First-principles data

DD-PBE0 on HSE06 geometries predicts that the beryllium-nitrogen pair (Be(B)–N(B)) in hexagonal boron nitride (expt. lattice, Q = 0, spin state S = 1/2, point symmetry ≈ Cs) has a net spin on all the B atoms of 0.11 electrons, a net spin on all the Be atoms of 0.01 electrons and a net spin on all the N atoms of 0.88 electrons.